In the lab, WO3 (P21/c) shows a formation enthalpy of -201.45 kcal/mol, or -2.1839 eV/atom (298 K, yellow form). We ran r2SCAN+rVV10 on tungsten trioxide (R3c) and found that its formation energy is -2.32 eV atom⁻¹.
We ran r2SCAN with spin-orbit coupling on LiWIr2 (R3m) and found that its average spin splitting at the Fermi level (r2SCAN) is 85 meV.
We ran DFT (r2SCAN) on PdSi3As4 (I-42m) and found that its net spin moment is 0.00 Bohr magnetons per atom.
When LaBiWO6 (Pc) is calculated with HSE06 with spin-orbit coupling, the HSE06 single-axis weight of the spin polarisation at the bottom of the conduction band is 100 %, the HSE06 spin-splitting energy ΔE at the CBM is 154 meV, the HSE06 band gap including spin-orbit coupling is 3.16 eV, the single-axis spin fraction at the valence band edge in HSE06 is 100 %, the HSE06 spin splitting at the valence band maximum is 22 meV and the HSE06 Rashba coefficient α_R at the CBM is 0.65 eV Å.